Simulation summary

[PET-OMAD-S (machine-learned potential)] Ge3Sn (P3m1): E_form = 0.05 eV per atom
[MACE-MPA-0+D3(BJ) (machine-learned potential)] Zr3GeO8 (#38): E_form = -3.04 eV per atom
[r²SCAN] Ga2PAs (Cm): E_form = -0.48 eV per atom
[MACE-MPA-0 (machine-learned potential)] Cu2SnCdO4 (#44) (remark: not the ground state): E_form = -0.83 eV per atom
[LDA] wurtzite ZnS (P63mc), started as wurtzite: E_form = -0.87 eV per atom [experiment: ZnS (β, F-43m): formation enthalpy = -203 kJ/mol]
[PET-OMat-S (machine-learned potential)] SnGaMn6 (#187) (remark: not the ground state): E_form = 0.05 eV per atom
[PET-OMat-S (machine-learned potential)] CrTiN2 (#164): E_form = -1.11 eV per atom
[WC] beta-germanium(IV) nitride: E_form = -0.22 eV per atom [experiment: Ge3N4 (phase not stated): formation enthalpy = -68.2 kJ/mol (298 K)]
[rVV10] TaCrSe2Te2 (#187) (remark: not the ground state): E_form = -0.36 eV per atom
[MACE-MPA-0 (machine-learned potential)] CoMnOsSi (#216): E_form = -0.32 eV per atom
[PBE] RuTa (#166) (remark: doubtful: it includes the strain energy of another functional's geometry): E_form = 0.01 eV per atom
[PBE] RuSrNO2 (#123): E_form = -1.20 eV per atom
[PBE] MnCoB2 (I-4m2): E_form = -0.43 eV per atom
[PBE+D3(BJ)] copper gallium oxide (CuGaO2) (#107): E_form = -0.80 eV per atom
[PET-OMat-S (machine-learned potential)] Ga2In2P3Sb (#156) (remark: doubtful: it includes the strain energy of another functional's geometry): E_form = -0.17 eV per atom
[PBEsol] tetragonal calcium titanium oxide (#140) (remark: doubtful: it includes the strain energy of another functional's geometry): E_form = -3.21 eV per atom [experiment: CaTiO3 (β): formation enthalpy = -1660.6 kJ/mol (298 K)]